Relaxed structures from a DFT study of Mn on Ga's site next to a vacancy of N in GaN (P63mc)

They can include metastable forms and reference structures, such as a clean host or a free molecule. Learned potentials proposed many of the starting structures, and made any amorphous part.

A periodic cell (Ga149MnN149, charge -1, net moment 4 μB), relaxed in r2SCAN:
299
Lattice="15.919 0 0 -7.9595 13.7863 0 0 0 15.5531" pbc="T T T"
Ga 4.78 4.6 -0.001
Ga 7.965 4.591 -0.001
Ga 6.369 7.349 0.002
Ga 9.557 7.347 0.003
Ga -3.182 7.352 -0.001
Ga -4.8 10.14 0.008
Ga -1.605 10.117 0.002
Ga 1.585 10.112 -0.001
Ga 4.772 10.107 0.002
Ga 7.956 10.098 0.009
Ga -3.225 12.878 0.004
Ga -0.016 12.87 0
Ga -6.471 12.99 0.049
N 3.167 1.823 1.914
N 6.361 1.834 1.949
N 12.746 1.827 1.947
N -1.583 4.583 1.946
N 1.595 4.596 1.941
N 0.029 1.809 1.953
N 9.552 1.833 1.952
N 4.776 4.59 1.952
N 7.962 4.589 1.953
N 11.149 4.587 1.952
N -3.18 7.345 1.954
N 6.367 7.343 1.956
N 9.554 7.344 1.958
N 0 7.351 1.951
N 3.184 7.351 1.953
N -4.775 10.097 1.962
N -1.595 10.108 1.956
N 1.589 10.108 1.954
N 4.773 10.103 1.957
N 7.955 10.091 1.964
N -6.367 12.824 2.021
N 6.365 12.85 1.956
N -3.19 12.86 1.958
N -0.005 12.865 1.954
N 3.181 12.862 1.953
Ga 1.584 0.896 2.599
Ga 4.759 0.917 2.572
Ga 7.956 0.918 2.587
Ga 11.154 0.917 2.582
Ga 14.36 0.916 2.562
Ga 0.011 3.634 2.553
Ga 3.175 3.662 2.566
Ga 6.366 3.672 2.588
Ga 9.557 3.671 2.588
Ga 12.748 3.664 2.58
Ga -1.587 6.417 2.582
Ga 1.59 6.424 2.583
Ga 4.772 6.427 2.59
Ga 7.961 6.427 2.593
Ga 11.148 6.425 2.59
Ga -3.184 9.182 2.592
Ga -0.003 9.187 2.59
Ga 3.181 9.187 2.591
Ga 6.363 9.182 2.596
Ga 9.551 9.183 2.599
Ga -4.776 11.931 2.607
Ga -1.598 11.948 2.592
Ga 1.589 11.948 2.59
Ga 4.776 11.946 2.591
Ga 7.951 11.93 2.607
N 4.773 0.917 4.535
N 7.958 0.917 4.542
N 11.143 0.916 4.54
N 14.328 0.911 4.538
N 0.003 3.671 4.53
N 3.185 3.669 4.529
N 6.369 3.674 4.543
N 9.553 3.674 4.544
N 12.737 3.672 4.539
N -1.591 6.429 4.54
N 1.592 6.432 4.54
N 4.774 6.431 4.545
N 7.96 6.43 4.547
N 11.144 6.429 4.546
N -3.184 9.186 4.549
N -0.002 9.189 4.545
N 3.181 9.189 4.546
N -1.593 11.946 4.548
N 1.589 11.947 4.545
N 4.772 11.943 4.548
N 1.601 0.909 4.563
N 6.365 9.185 4.551
N 9.552 9.186 4.555
N -4.769 11.937 4.563
N 7.953 11.937 4.563
Ga 0.002 1.833 5.169
Ga 3.184 1.835 5.182
Ga 6.364 1.835 5.177
Ga 9.553 1.835 5.179
Ga 12.742 1.832 5.173
Ga -1.585 4.587 5.17
Ga 1.589 4.588 5.167
Ga 4.772 4.59 5.175
Ga 7.961 4.591 5.182
Ga 11.148 4.59 5.18
Ga -3.181 7.347 5.183
Ga -0.001 7.349 5.178
Ga 3.181 7.35 5.18
Ga 6.366 7.348 5.185
Ga 9.553 7.348 5.187
Ga -4.774 10.104 5.195
Ga -1.594 10.108 5.185
Ga 1.59 10.109 5.183
Ga 4.774 10.108 5.185
Ga 7.957 10.104 5.194
Ga -6.367 12.858 5.185
Ga -3.185 12.867 5.186
Ga -0.002 12.866 5.183
Ga 3.183 12.866 5.181
Ga 6.365 12.867 5.185
N -0.001 1.839 7.129
N 3.187 1.841 7.137
N 6.367 1.838 7.133
N 9.551 1.838 7.134
N 12.734 1.837 7.131
N -1.592 4.596 7.128
N 1.593 4.597 7.125
N 4.777 4.597 7.13
N 7.961 4.595 7.137
N 11.144 4.595 7.135
N -3.184 7.354 7.138
N -0.001 7.354 7.134
N 3.183 7.354 7.135
N 6.369 7.353 7.139
N 9.552 7.352 7.141
N -4.777 10.111 7.149
N -1.595 10.111 7.141
N 1.59 10.111 7.138
N 4.775 10.109 7.139
N 7.96 10.109 7.148
N -6.368 12.865 7.141
N -3.186 12.869 7.143
N -0.002 12.868 7.138
N 3.182 12.867 7.136
N 6.367 12.865 7.142
Ga 1.59 0.92 7.769
Ga 4.775 0.921 7.778
Ga 7.959 0.92 7.775
Ga 11.145 0.92 7.774
Ga 14.328 0.92 7.771
Ga 0 3.676 7.766
Ga 3.183 3.679 7.769
Ga 6.367 3.676 7.772
Ga 9.553 3.675 7.775
Ga 12.738 3.675 7.77
Ga -1.592 6.432 7.773
Ga 1.59 6.433 7.77
Ga 4.775 6.434 7.773
Ga 7.96 6.433 7.778
Ga 11.145 6.432 7.778
Ga -3.186 9.191 7.783
Ga -0.002 9.191 7.777
Ga 3.182 9.192 7.776
Ga 6.367 9.192 7.781
Ga 9.552 9.191 7.785
Ga 1.59 11.95 7.777
Ga 4.775 11.949 7.777
Ga -4.781 11.952 7.788
Ga -1.595 11.95 7.78
Ga 7.962 11.951 7.786
N 1.592 0.93 9.72
N 4.776 0.923 9.729
N 7.958 0.922 9.729
N 11.143 0.921 9.727
N 14.327 0.921 9.722
N 0 3.684 9.717
N 3.185 3.686 9.72
N 6.369 3.68 9.726
N 9.553 3.678 9.729
N 12.736 3.678 9.723
N -1.595 6.439 9.726
N 1.59 6.441 9.722
N 4.777 6.44 9.726
N 7.961 6.437 9.731
N 11.143 6.436 9.731
N -3.19 9.198 9.737
N -0.004 9.196 9.73
N 3.182 9.195 9.729
N 6.369 9.197 9.733
N 9.552 9.195 9.738
N -4.787 11.961 9.745
N -1.597 11.953 9.734
N 1.589 11.951 9.731
N 4.774 11.95 9.729
N 7.967 11.958 9.741
Ga 0.001 1.845 10.363
Ga 3.18 1.847 10.361
Ga 6.366 1.842 10.369
Ga 9.553 1.839 10.37
Ga 12.738 1.84 10.368
Ga -1.59 4.598 10.367
Ga 1.59 4.601 10.362
Ga 4.777 4.601 10.364
Ga 7.961 4.597 10.369
Ga 11.147 4.596 10.369
Ga -3.185 7.358 10.374
Ga -0.002 7.356 10.369
Ga 3.182 7.356 10.367
Ga 6.369 7.358 10.37
Ga 9.553 7.357 10.374
Ga -4.781 10.123 10.383
Ga -1.596 10.115 10.374
Ga 1.589 10.113 10.371
Ga 4.775 10.114 10.372
Ga 7.961 10.119 10.377
Ga -6.372 12.898 10.401
Ga -3.191 12.873 10.378
Ga -0.004 12.871 10.372
Ga 3.183 12.87 10.371
Ga 6.367 12.872 10.372
N 6.367 1.844 12.322
N 9.551 1.839 12.323
N 12.734 1.84 12.315
N -0.012 1.857 12.303
N 3.195 1.863 12.304
N -1.595 4.605 12.313
N 1.595 4.608 12.306
N 4.785 4.61 12.314
N 7.963 4.599 12.321
N 11.145 4.598 12.321
N -3.187 7.364 12.326
N -0.003 7.359 12.32
N 3.185 7.359 12.319
N 6.372 7.361 12.322
N 9.553 7.358 12.326
N -4.786 10.135 12.337
N -1.598 10.118 12.327
N 1.588 10.114 12.323
N 4.774 10.112 12.323
N 7.962 10.122 12.326
N -3.196 12.875 12.33
N -0.007 12.871 12.325
N 3.18 12.869 12.323
N 6.365 12.866 12.316
N -6.377 12.933 12.366
Ga 4.767 0.93 12.957
Ga 7.957 0.924 12.964
Ga 11.149 0.922 12.966
Ga 14.331 0.92 12.971
Ga 0.002 3.687 12.978
Ga 3.187 3.698 12.952
Ga 6.368 3.683 12.959
Ga 9.556 3.678 12.962
Ga 12.743 3.675 12.96
Ga -1.594 6.435 12.966
Ga 1.59 6.438 12.96
Ga 4.778 6.443 12.961
Ga 7.962 6.437 12.963
Ga 11.145 6.435 12.964
Ga -3.195 9.204 12.969
Ga -0.006 9.195 12.964
Ga 3.182 9.195 12.963
Ga 6.37 9.2 12.966
Ga 9.548 9.199 12.97
Ga -4.802 11.981 12.995
Ga -1.605 11.957 12.967
Ga 1.588 11.953 12.964
Ga 4.777 11.953 12.966
Ga 7.96 11.966 12.98
Ga 1.593 1.015 13.061
N 4.728 0.932 14.909
N 7.944 0.924 14.917
N 11.15 0.921 14.917
N 14.346 0.885 14.896
N 0.031 3.673 14.896
N 3.2 3.71 14.899
N 6.371 3.679 14.912
N 9.557 3.674 14.914
N 12.747 3.667 14.909
N -1.594 6.427 14.917
N 4.778 6.439 14.913
N 7.962 6.43 14.917
N 11.146 6.427 14.916
N 1.595 6.45 14.91
N -3.202 9.203 14.922
N -0.011 9.198 14.916
N 3.177 9.193 14.915
N 6.361 9.181 14.917
N 9.549 9.183 14.922
N 4.761 11.936 14.916
N 7.935 11.908 14.92
N -4.839 11.992 14.945
N -1.617 11.96 14.92
N 1.579 11.952 14.916
Mn 0.306 1.615 15.438
Ga 3.07 1.839 15.476
Ga 6.338 1.841 15.549
Ga 12.791 1.821 15.541
Ga -1.55 4.553 15.54
Ga 1.58 4.593 15.533
Ga -0.004 7.351 15.548
Ga 6.367 12.866 15.549
Ga 9.555 1.835 15.551
Ga 11.161 4.584 15.55
Ga 3.182 7.355 15.551
Ga 3.182 12.868 15.55
